Calculated properties

| Crystal | Case | Functional | Remark | Result |
|---|---|---|---|---|
| InAs (F-43m) with Be on 6.25% of the In sites (1.1×10²¹ cm⁻³) | periodic array of neutral dopants, at the undoped r2SCAN+rVV10 lattice, no spin-orbit coupling | HSE06 on r2SCAN geometries | this method missed its lab check | shift of the absorption edge to higher energy 0.618 eV; optical effective mass of holes m*<sub>opt</sub> 0.491 m_e; unscreened Drude plasma energy 1.77 eV |
| an isolated pair of neutral Mn and Pt atoms | lowest electronic state found, relative to the separate atoms | scalar-relativistic ωB97M-V | not checked against measurements; lacks spin-orbit coupling, which matters here | interatomic potential at 1 Å 146.5 eV; interatomic potential at 1.1 Å 89.60 eV; interatomic potential at 1.2 Å 54.89 eV; interatomic potential at 1.3 Å 33.85 eV; interatomic potential at 1.4 Å 21.23 eV; interatomic potential at 1.5 Å 12.77 eV |